DFT results

compound	space group	theory	remark	bulk modulus [GPa]
LaYGaAl	Amm2	PBEsol	-	57
In₃Ga₂AlAs₆	No. 115	PET-OMat-S (machine-learned potential)	-	53
Pb2MgS3	P-3m1	rev-vdW-DF2	-	64
ZrTaO₄F	No. 17	SevenNet-l3i5 (machine-learned potential)	-	145
La₂Cu₂GeSn	No. 187	PET-OMAD-S (machine-learned potential)	-	69
Ti2MoAl5	I4/mmm	PET-OMAD-S (machine-learned potential)	-	129
AgGaP₂Se₂S₄	No. 1	PET-OMat-S+D3(BJ) (machine-learned potential)	-	29
BaLaNO	No. 160	PET-OMat-S (machine-learned potential)	doubtful: the cell is unstable against strain in DFT	84
ZnNi2In	P4/mmm	HSEsol	-	155
Hf₃ZrV₄Ge₄	No. 107	PBEsol	-	167
LiSeO₃F	No. 12	SevenNet-l3i5+D3(BJ) (machine-learned potential)	-	18
Sc₃SeS	No. 10	SevenNet-0 (machine-learned potential)	-	52